* MoF6* dissociation to MoF5* + F* on H/Mo(110) with 5.3 H atoms/nm², in-plane cell area 1.12 nm²: rev-vdW-DF2 (remark: this method missed its lab check on clean surfaces' barriers; any barrier to entering the layer is left out; DFT didn't follow the whole path; the saddle is mainly another motion than the bond's breaking; further bonds break past the saddle) transition-state energy relative to the gas-phase reactant -2.15 eV
* NH3* → NH2* + H* on EtCp-precovered Ir(111) (1.2 EtCp/nm²), in-plane cell area 1.61 nm²: r2SCAN+rVV10//rev-vdW-DF2 (remark: the same calculation in rev-vdW-DF2 missed its lab check on clean surfaces' barriers; any barrier to entering the layer is left out) transition-state energy relative to the gas-phase reactant 0.09 eV
* the reaction Rh(C2H4)2(Cp)* → Rh(cyclo[CCHCHCHCH])(C2H4)2* + H* on Rh(111) precovered with 3.8 NH per nm², 1.57 nm² cell: RPBE//rev-vdW-DF2 (remark: any barrier to entering the layer is left out) transition-state energy relative to the gas-phase reactant 1.31 eV
* reaction Ni(iPr-amd)2* → Ni(CH3CH(CH2)NC(CH3)NCH(CH3)CH3)(iPr-amd)* + H* on Al/Ni-terminated NiAl(110) precovered with 12.2 Al per nm², 1.64 nm² cell, iPr-amd: N,N'-diisopropylacetamidinate: RPBE//rev-vdW-DF2 (remark: the surface itself rearranges) transition-state energy relative to the gas-phase reactant 0.75 eV
* decomposition of surface-bound SiH3OC(CH3)(CHC(CH3)(O)) to adsorbed acetylacetonate and adsorbed SiH3 on copper (111), acac: acetylacetonate: RPBE//rev-vdW-DF2 (remark: it probably has a faster way to split) transition-state energy relative to the gas-phase reactant 1.46 eV
* the reaction SiFI3* → SiI3* + F* on Si-terminated C49-TiSi2(021) (axes a < c < b): RPBE//rev-vdW-DF2 (remark: the path may rise further; only an estimate, as no saddle converged) transition-state energy relative to the gas-phase reactant 0.56 eV
* reaction Ru(cymene)(chd)* → Ru(cyclo[C(CH(CH3)2)CHCHC(CH2)CHCH])(chd)* + H* on Ru(0001), chd: 1,3-cyclohexadiene, cymene: p-cymene: RPBE//rev-vdW-DF2 transition-state energy relative to the gas-phase reactant 1.45 eV
* *Al(CH3)2Br → *Al(CH3)2 + *Br on Al3Ti(110) (Al-terminated): rev-vdW-DF2 (remark: this method missed its lab check; only an estimate, as no saddle converged; the top lies below the separated reactants or products) transition-state energy relative to the gas-phase reactant -1.25 eV
* the reaction C2H2* → CHC* + H* on Hf/N-terminated HfN(100): RPBE//rev-vdW-DF2 transition-state energy relative to the gas-phase reactant -0.33 eV
* reaction Cu(dmap)2* → Cu(dmap)* + dmap* on Al-terminated θ-CuAl2(001) precovered with 15.9 Al per nm², 1.83 nm² cell, dmap: 1-dimethylamino-2-propoxide: optB88-vdW//rev-vdW-DF2 (remark: the same calculation in rev-vdW-DF2 missed its lab check on clean surfaces' barriers; the surface itself rearranges) transition-state energy relative to the gas-phase reactant -4.49 eV, ETS(covered) − ETS(clean), both relative to the gas phase 0.26 eV
* chlorine transfer from adsorbed SiCl3OC(CH3)(CHC(CH3)(O)) to the Ru/Si-terminated (110) surface of CsCl-structured RuSi (forming SiCl2OC(CH3)(CHC(CH3)(O))* + Cl*): optB88-vdW//rev-vdW-DF2 (remark: the same calculation in rev-vdW-DF2 missed its lab check) transition-state energy relative to the gas-phase reactant -0.54 eV
* the reaction SiCl3N(C(CH3)(NCH(CH3)2))(CH(CH3)2)* → SiCl2N(C(CH3)(NCH(CH3)2))(CH(CH3)2)* + Cl* on Co/Si-terminated CoSi(100): rev-vdW-DF2 (remark: this method missed its lab check) transition-state energy relative to the gas-phase reactant -0.37 eV
* *CH3CHCH2 → *CH2CHCH2 + *H on CoSi2(111) (Si-terminated): RPBE//rev-vdW-DF2 transition-state energy relative to the gas-phase reactant 0.81 eV
* Si2H6* ⟶ SiH3SiH2* + H* at the Si-terminated (011) facet of PtSi (lattice constants b < a < c): RPBE//rev-vdW-DF2 transition-state energy relative to the gas-phase reactant 0.49 eV
* reaction iPr-dad* → 2 CH3CH(CH3)NCH* on Ni/Si-terminated NiSi(111), iPr-dad: 1,4-diisopropyl-1,4-diazabutadiene: RPBE//rev-vdW-DF2 (remark: the barrier may be too low, as DFT didn't follow the whole path) transition-state energy relative to the gas-phase reactant -0.76 eV
* the reaction SiI2* → SiI* + I* on Si-terminated tetragonal MoSi2(112): r2SCAN+rVV10//rev-vdW-DF2 (remark: the same calculation in rev-vdW-DF2 missed its lab check) transition-state energy relative to the gas-phase reactant -2.65 eV
* RuH2(PF3)4* → RuH2(PF3)3* + PF3* on Al-terminated RuAl(100): RPBE//rev-vdW-DF2 (remark: only an estimate, as no saddle converged) transition-state energy relative to the gas-phase reactant 0.69 eV
* elementary step SiCl2F2* → SiCl2F* + F* on the Ni-terminated (100) surface of δ-Ni2Si (axes b < a < c): RPBE//rev-vdW-DF2 (remark: the path may rise further; only an estimate, as no saddle converged; further bonds break past the saddle) transition-state energy relative to the gas-phase reactant 0.30 eV
* *SiCl4 → *SiCl3 + *Cl on NbSi2(10-12) (Si-terminated): RPBE//rev-vdW-DF2 transition-state energy relative to the gas-phase reactant 0.98 eV
* the reaction Al(CH3CH(CH2)CH3)2Cl* → Al(CH3CH(CH2)CH3)2* + Cl* on Al/Ir-terminated IrAl(110): RPBE//rev-vdW-DF2 (remark: the saddle has no imaginary mode on a rigid slab; the saddle is mainly another motion than the bond's breaking) transition-state energy relative to the gas-phase reactant -0.05 eV
* *SiCl2F2 → *SiCl2F + *F on TaSi2(10-12) (Si-terminated): RPBE//rev-vdW-DF2 (remark: the saddle is mainly another motion than the bond's breaking) transition-state energy relative to the gas-phase reactant 1.06 eV